Computed values

r2SCAN predicts that BaCaMgSbP (Cmc2<sub>1</sub>, #36) has a r2SCAN gap without the coupling of 1.05 eV.